1. SnPb$_5$Si$_2$ in Amm2: DFT-HSE06 calculated band gap 0.00 eV